| crystal | space group | case | functional | remark | result | observed |
|---|---|---|---|---|---|---|
| V(110) surface | #229 | 6.3 Å thick film | r2SCAN meta-GGA | - | surface energy per unit area 2.68 J/m2 | V (bcc, Im-3m): mean surface energy = 2.5 J/m² |
| CoNiSi2(010) surface | #31 | 15.6 Å thick film | DFT (PBEsol) | doubtful: it includes the strain energy of another functional's geometry | surface energy per unit area 2.91 J/m2 | - |
| Nb | - | - | DFT (PBE) | doubtful | density of states N(E) averaged over approximately EF ± 0.4 eV 1.410 states/eV per atom | - |
| ScAlSb2 | #160 | Va_Al^{0} defect, pure-element reservoirs, 28-atom supercell | r2SCAN meta-GGA | doubtful: it includes the strain energy of another functional's geometry | formation enthalpy 3.18 eV | - |
| MgIn2Sn | #65 | - | r2SCAN meta-GGA | - | maximum zone-centre vibrational frequency of the computational cell 179.2 cm^-1 | - |
| WTi4C5 | #166 | - | DFT (PBEsol) | - | density of states N(E) averaged over approximately EF ± 0.4 eV 0.257 states/eV per atom | - |
| alpha-KHF2(100) surface | - | 14.0 Å thick film | r2SCAN meta-GGA | - | E_vac − E_CBM 0.85 eV | - |
| Mg2GeSiN4 | #7 | - | DFT (PBEsol) | - | atomic volume 11.2 Å³/atom | - |
| TiSi | - | (100)-cut slab, thickness ≈ 7 Å, Ta substituted for the outermost Ti | PW91 | - | work function Φ 3.81 eV | - |
| AuNiPdSn(11-20) surface | #156 | 4.0 Å thick film | r2SCAN meta-GGA | - | work function Φ 4.63 eV | - |
| BaMg2P2 | P-3m1 | (11-20) surface, 13.2 Å film | DFT (PBE) | - | surface energy per unit area 0.72 J/m2 | - |
| SnPb2Se2Te | Immm | (100) surface, 4.3 Å film | WC | - | E_vac − E_CBM 3.43 eV | - |